{"formula": "L12 TaRh₃", "sg": "Pm3̄m, cubic", "xc": "WC+SOC", "density of states within about 0.2 eV of the Fermi level [states/eV per atom]": 0.539, "mean Fermi velocity [10⁵ m/s]": 5.210}
{"formula": "Hf6CN2", "sg": "P-31m", "case": "(11-20) surface, 8.3 Å film", "xc": "HISS", "remark": "doubtful", "density of states within about 0.2 eV of the Fermi level [states/eV per atom]": 0.567}
{"formula": "SrAuBi₂", "sg": "P4/nmm, tetragonal", "case": "(100) slab, thickness t = 4.7 Å", "xc": "PBEsol", "density of states within about 0.2 eV of the Fermi level [states/eV per atom]": 0.470}
{"formula": "Ag₉Cu", "sg": "Pmmm, orthorhombic", "case": "(110) slab, thickness t = 6.9 Å", "xc": "HSE12s", "remark": "doubtful", "density of states within about 0.2 eV of the Fermi level [states/eV per atom]": 0.208}